First-principles data

At the mBEEF level, B4Co6MnNi (space group Amm2) (remark: doubtful: it includes the strain energy of another functional's geometry) shows an energy of mixing from MnCo3B2 and NiCo3B2 in the Fmm2 structure of 13.57 meV/atom.